DFT results

[optPBE-vdW] Sr3Ca5Ni2S12 (space group R32) (remark: doubtful: it includes the strain energy of another functional's geometry): excess enthalpy over a mechanical mixture of R-3c Ca4NiS6 and R-3c Sr4NiS6 = -2.183 meV atom⁻¹